Calculated properties

Crystal  Symmetry  System  Functional  Remark  Result
single Mo_Si defect 0.5 Å beneath the Si-terminated t-MoSi2(112) surface  -  -  rev-vdW-DF2  metastable, as a structure with a displaced host atom lies lower  height h of Mo above the top atoms of the bare surface 0.03 Å; Mo displacement from the ideal lattice site 0.57 Å; shortest d(Mo–Si) 2.45 Å; distance from the Mo atom to its nearest Mo neighbor 2.63 Å; Bader charge on Mo 0.17 e; greatest distance moved by a host atom 0.54 Å
β-Ga2O3  C2/m  N on O's site, on the O site with 3 Ga neighbours at a mean 1.91 Å, net spin 1 μB at charge +4 and 0 μB at charge +3  DD-r2SCAN  it has rearranged away from the named sites; the same atoms are lower as another defect; one charge is never the lowest (negative U); the spin is unsure; such barriers missed their lab check, and real ones can be far lower  classical thermal barrier for electron capture from the 1D configuration-coordinate model, starting charge state +4 0.81 eV; Marcus barrier height for electron trapping at the defect with charge +4 0.50 eV
CH2CH(ads) → CH2C(ads) + H(ads) on the Ir(111) surface  -  -  harmonic transition-state theory on RPBE//rev-vdW-DF2  -  log10 of the rate constant of the forward reaction in s⁻¹ at 200 °C 11.9; log10 of the rate constant of the forward reaction in s⁻¹ at 300 °C 12.1; log10 of the rate constant of the forward reaction in s⁻¹ at 400 °C 12.3; log10(k_rev/s⁻¹) at 300 °C, per site at unit coverages 7.4
bixbyite diindium trioxide  No. 206  complex formed by Zn replacing In and an In vacancy, charge -1, spin 1/2, on the In site with 6 O at a mean 2.18 Å and the In site with 6 O at a mean 2.19 Å, about C1 symmetry, nucleus: In with 6 O at 2.11 to 2.47 Å, 2.47 Å from the atom with the most spin  HSE06  the isotropic part lacks core polarization  principal ¹¹⁵In hyperfine coupling constant of smallest magnitude -33.6 MHz; principal ¹¹⁵In hyperfine coupling constant of intermediate magnitude -34.4 MHz; largest-magnitude principal value of the ¹¹⁵In hyperfine tensor -35.0 MHz
bare Cu(111) as against amorphous SiO2 with 4.1 × 10¹⁴ OH/cm²  -  initial uptake of pentakis(dimethylamido)tantalum after the inhibitor acetic acid (100 Pa; a full layer wherever it stays), 10 Pa precursor partial pressure  transition-state theory on optB88-vdW//r2SCAN+rVV10 (no better than guessing on published processes)  r2SCAN+rVV10 missed its lab check on sticking probabilities; first steps on ideal surfaces, not a film's selectivity; one patch of a glass that a learned potential made; the limits are for a further step that takes 1 s or no time; the slab has a lower form; this approach missed its lab check on selectivity; uptake on Cu(111) is rough  lower limit of the common logarithm of the Cu(111)-to-SiO2 uptake-rate ratio at 150 °C -14.2; upper limit of log10 of the uptake rate on Cu(111) over that on SiO2 at 150 °C -5.0
wurtzite BeO  P63mc  interstitial F, charge -1, no free-carrier scattering, 1e20 defects/cm³, averaged over directions  PBEsol (partly with r2SCAN force constants) + T-matrix and Boltzmann transport  the same calculation in r2SCAN missed its lab check on dopants that give free carriers; the defect's scattering is probably a little low  κ_lat at 300 K with boundary scattering (L = 20 nm) 38.0 W m⁻¹ K⁻¹; κ_lat at 300 K with boundary scattering (L = 100 nm) 72.5 W m⁻¹ K⁻¹; κ_lat at 300 K with boundary scattering (L = 1000 nm) 113 W m⁻¹ K⁻¹
amorphous Ta2O5 with 4.7×10¹⁴ OH/cm²  -  reaction O-H* + Ru(EtCp)2 → O-Ru(EtCp)* + EtCpH (Ru(EtCp)2 = bis(ethylcyclopentadienyl)ruthenium) at a full inhibitor layer of (dimethylamino)trimethylsilane (bound by SiMe3(NMe2) + H* → SiC3H9* + C2H7N; 3.9 per nm²), less one molecule per cell,, at a gas pressure of 10 Pa, in a 1.27 nm² simulation cell  transition-state theory on rev-vdW-DF2//r2SCAN+rVV10  not checked against measurements; crowded by its periodic images; one patch of a glass that a learned potential made; the slab has a lower form; with estimated vibrations  log10 of net reaction events per site per second at 150 °C, disregarding competing reactions -26.0; log10 of net reaction events per site per second at 250 °C, disregarding competing reactions -21.5; log10 of net reaction events per site per second at 350 °C, disregarding competing reactions -18.4
CsCl-type RuAl(110) / CsCl-type IrAl(110) junction  -  bottom-to-top order, ≤0.2% strain, close-packed directions aligned  PBEsol  the same calculation in r2SCAN missed its lab check; an idealized interface  work of adhesion between RuAl (bottom) and IrAl (top) 5.04 J/m^2
H-saturated Si(100)-2×1 (two H per dimer, one on each Si)  -  band of the antisymmetric C-H stretch of CH3 bonded to N (one mode per cell) at the reacting site after the step Si-H* + Hf(NEtMe)4 → Si-NEtMe* + HfH(NEtMe)3, supercell cross-section 1.2 nm²  r2SCAN+rVV10  the product may have lower forms  mean length of the bonds involved in the stretch 1.093 Å; Cartesian force constant of the bonded pair projected onto the bond axis 29.6 eV/Å²
amorphous hydrogenated silicon carbonitride (a-SiCN:H) containing 39 at.% hydrogen (Si36N22C28H54 model)  -  reaction Si-CH3 + NH3 → Si-NH2 + CH4 of one molecule with one Si-CH3 bond, pre-reactive complex, single site picked for low TS energy, d(Si–C) = 1.87 Å, attacked Si coordination 2 N + 2 C, leaving C coordination 3 H + 1 Si, angles to the bond at C = 109°, 110°, 114°  r2SCAN+rVV10  the glass is a bond-switching model  Si(attacked)–C(leaving) distance 1.87 Å; distance between the attacked Si and the N of the molecule 4.95 Å; d(N_molecule–H_transferred) 1.02 Å; distance between the leaving C and the transferred H 3.16 Å
CaCu2Si2  No. 139  single-crystalline, (100) top surface, I ∥ [010], specularity parameter p = 0 at all surfaces  r2SCAN + a Boltzmann size-effect model  not checked against measurements; its bulk resistivity comes from a calculation that missed its lab check  thin-film resistivity at 295 K and 5 nm thickness 22.9 uOhm cm; thin-film resistivity at 295 K and 10 nm thickness 16.5 uOhm cm; thin-film resistivity at 295 K and 20 nm thickness 12.9 uOhm cm
CaGa4  No. 139  structure optimized with r2SCAN  PBEsol  -  ρ₀λ product along a (constant mean free path approximation) 16.3 ×10⁻¹⁶ Ω m²; c-axis ρ₀λ figure of merit in the constant-mean-free-path approximation 44.6 ×10⁻¹⁶ Ω m²; ρ×λ figure of merit (constant mean free path, from the isotropic average of the conductivity tensor) 20.7 ×10⁻¹⁶ Ω m²